Simulation summary

transition-state theory on HSE06-D3(BJ)//r²SCAN+rVV10 with a CCSD(T) cluster correction run on α-cristobalite SiO2(101) with 4.9 NH2 per nm², etch step (*O)3Si(NH2) + HF(g) + NH3(g) → (*O)2SiF(NH2) + *OH + NH3(g) (HF breaking the Si-O back bond, with NH3 as the proton's relay), 1.63 nm² cell (remark: r2SCAN+rVV10 missed its lab check on barriers; the products lie above the transition state; the surface is metastable, as it has a lower form) finished: log₁₀[k(25 °C)/s⁻¹] for reaction from the adsorbed complex = -6.1, log₁₀[k(250 °C)/s⁻¹] for reaction from the adsorbed complex = 1.4, log₁₀[k(600 °C)/s⁻¹] for reaction from the adsorbed complex = 5.5
transition-state theory on HSE06-D3(BJ)//r²SCAN+rVV10 run on otherwise Cl-covered Si(001)-2×1, reaction PH3(g) → PH2* + H* (dissociative adsorption) at the two atoms of one dimer (bare Si and bare Si), 2.36 nm² cell (remark: r2SCAN+rVV10 missed its lab check on barriers) finished: lg(k/s⁻¹), adsorbed state → TS, at 400 °C = 7.5, lg(k/s⁻¹), adsorbed state → TS, at 600 °C = 8.7, lg(k/s⁻¹), adsorbed state → TS, at 800 °C = 9.4, lg(k/s⁻¹), adsorbed state → TS, at 1000 °C = 9.9
transition-state theory on HSE06-D3(BJ)//r²SCAN+rVV10 run on otherwise unpassivated Si(001)-(2×1) with Ge in the topmost layer, reaction SiH2* → SiH* + H* (decomposition of an adsorbed fragment; the group's H moves to a surface Ge atom that is bonded to its site) bridging neighbouring atoms of two dimers in one row (Ge and Ge), 2.36 nm² cell (remark: r2SCAN+rVV10 missed its lab check on barriers; the reference surface relaxed to a lower form) finished: lg(k/s⁻¹) at 400 °C = 4.2, lg(k/s⁻¹) at 600 °C = 6.3, lg(k/s⁻¹) at 800 °C = 7.6, lg(k/s⁻¹) at 1000 °C = 8.5